When RbV3O8 (P21/m) is calculated with DFT-r2SCAN, the volume per atom is 13.8 Å³ per atom. When Ti3Au2C2 (R-3m) is calculated with DFT-r2SCAN, the net spin moment is 0.00 Bohr magnetons per atom. We ran r2SCAN+rVV10 on Bi13Se2 (P-3m1) and found that its net spin moment is 0.00 Bohr magnetons per atom. We ran DFT-r2SCAN on the Va_N^{0} defect in KCa14B5N15 (P4/m) (N-rich conditions) and found that its formation enthalpy is 0.75 eV. When the (100) surface of Lu2MgO4 (Fd-3m) is calculated with DFT-r2SCAN, the VBM depth below vacuum is 4.97 eV. We ran DFT-r2SCAN on fluorite-type CuAl2 (Fm-3m) and found that its E_f is -0.21 eV per atom. In experiments on CuAl2 (I4/mcm), the formation enthalpy is -9.75 kcal/mol (298 K). We ran DFT-r2SCAN on BaCaNi3Ge2(001) surface (Pmma) (non-spin-polarized) and found that its surface energy per unit area is 0.83 J m⁻². When Ta3Mn3N (I41md) is calculated with DFT-r2SCAN, the incompressibility is 168 GPa. We ran r2SCAN+rVV10 on Ca3SnSe4(100) surface (Pm-3m) and found that its surface energy per unit area is 0.50 J m⁻². We ran r2SCAN+rVV10 on Ti4Nb2AgHg (Pmmm) and found that its crystallographic density D_x is 8.25 g/cm³, its formation energy ΔE_cp relative to the most competing phases is 84 meV/atom, its E_coh is 4.65 eV per atom and its electronic DOS g(E_F) is 0.68 per eV per atom. We ran DFT-r2SCAN on ScBS3 (R-3) and found that its volume per atom is 20.4 Å³ per atom. When NiAlCrGeO6 (R3) is calculated with r2SCAN+U, the E_f is -2.25 eV per atom. When HfZr2O6 (Pca21) is calculated with r2SCAN (on a learned potential's structures, which DFT didn't relax again where its forces were small, with any size correction from that potential's own relaxations) (remark: here with no correction for the supercell's size), the lowest energy barrier for long-range migration of interstitial Cu is 0.93 eV. When hcp aluminum is calculated with DFT-r2SCAN, the incompressibility is 89 GPa. In experiments on Al (Fm-3m), the bulk modulus is 70 GPa (approximate). When CsLaSi2Te2O12 (P-3) is calculated with DFT-PBEsol, the crystallographic density D_x is 5.02 g/cm³ and the formation energy ΔE_cp relative to the most competing phases is 11 meV/atom. When Cu13Be3Ge2 (P-6m2) is calculated with DFT-r2SCAN, the shear modulus G is 43 GPa and the modulus of elasticity is 117 GPa. When Ag2ZnSnTe4 (I-4) is calculated with HSE06+D3, the volume per atom is 30.6 Å³ per atom. We ran DFT-r2SCAN on Ti5Fe4In2 (Cmmm) and found that its crystallographic density D_x is 6.68 g/cm³, its formation energy ΔE_cp relative to the most competing phases is 55 meV/atom, its E_coh is 4.44 eV per atom and its electronic DOS g(E_F) is 0.66 per eV per atom. When Ni12In10SnBi3 (R3m) is calculated with DFT-r2SCAN, the incompressibility is 61 GPa. We ran DFT-r2SCAN on ordered CuIn0.5Ga2.5As2S2 (P-4m2) and found that its volume per atom is 21.3 Å³ per atom. We ran a learned potential, on slabs that it relaxed and DFT didn't on CrSb2O6 (C2/c) and found that its mean surface energy γ of the equilibrium morphology (slabs relaxed by ML force field, not by DFT) is 1.29 J m⁻², its area fraction of the dominant facet family in the Wulff shape (MLIP-relaxed slabs, no DFT relaxation) is 37 %, its flatness of the equilibrium crystal shape from slabs relaxed with a machine-learning potential rather than DFT is 1.4, its equilibrium morphology elongation (slabs optimised with an ML potential, not with DFT) is 1.15 and its sphericity of the equilibrium crystal shape from slabs relaxed with a machine-learning potential rather than DFT is 0.89. When AlGeSe (R-3m) is calculated with r2SCAN+rVV10, the shear modulus G is 23 GPa and the modulus of elasticity is 57 GPa. We ran DFT-r2SCAN on Tl3Sc5O12(10-11) surface (R3) and found that its surface energy per unit area is 1.04 J m⁻². When GaZrSe (P4/nmm) is calculated with DFT-r2SCAN, the shear modulus G is 47 GPa and the modulus of elasticity is 123 GPa.